crystal & symmetry & system & theory & remark & result \\
\hline
Zr6PdBi2 & P31m, No. 157 & - & r2SCAN & - & density of states within about 0.4 eV of the Fermi energy 0.696 states/eV per atom \\
Ti6Ga2C & P-62m, No. 189 & Ta_{Ti} (14-fold site), 1 of 18 replaced & HSE12s & - & density of states within about 0.4 eV of the Fermi energy 0.466 states/eV per atom \\
MgZn3O4 & Cmmm, No. 65 & Cd_{Zn} (site 2 of 2), 1 of 12 replaced & r2SCAN & - & a 6.068 Å; b 8.579 Å; unit-cell edge length c 3.041 Å; average bond length at the dopant site (6 nearest neighbors) 2.251 Å; ΔV_atom/V_atom 2.489 % \\
Li2Ga2Se3S & C2 & - & PBEsol & - & hole effective mass (harmonic mean over directions) 0.468 mₑ; shear modulus (VRH average) 17.43 GPa; polycrystalline Young's modulus (Hill) 45.83 GPa; maximum phonon frequency at Γ (simulation cell) 377.7 1/cm; optical transition energy (median) 5.466 eV; alloy formation enthalpy from the I-42d parent compounds LiGaS2 and LiGaSe2 1.989 meV atom⁻¹ \\
Mn2CoGe & F-43m, No. 216 & Ga_{Co}, 1 of 8 replaced & MACE-MPA-0 (machine-learned potential) & - & substitution energy 1.38 eV \\
InGaAl4P2Sb4 & Cm, No. 8 & - & PBEsol & doubtful & electron effective mass m* 0.19 mₑ \\
MnGa2O4 (0 1 0) & C2/m, No. 12 & 7.5 Å slab & BEEF-vdW & not the ground state & total magnetic moment per atom 0.71 μB per atom \\
La2FeIn8 & P4/mmm & Mn substituting for Fe, 1 in 4 & SevenNet-l3i5 (machine-learned potential) & not the ground state & substitution energy -0.32 eV \\
RbMo3Se3 & P6_3/m, No. 176 & - & PBEsol & - & V/N 23.8 Å^3/atom \\
Hf3AlCN & P-3m1, No. 164 & - & HSEsol & - & density of states within about 0.4 eV of the Fermi energy 0.282 states/eV per atom \\
ScCo2Ga3 & Cmcm, No. 63 & - & r2SCAN & - & formation energy from the elements -0.36 eV atom⁻¹ \\
Mg2ScZn & I4/mmm, No. 139 & - & MACE-MPA-0 (machine-learned potential) & - & min. optical phonon freq. at Γ (imag. as negative) 78.66 1/cm \\